Calculated properties

Y3AuAg2 (P-3m1) by GGA-PBEsol => volume 22.7 Å³/atom
HfSi2C3 (Pmm2) by r²SCAN => hole mass (harmonic mean over directions) 1.123 m_e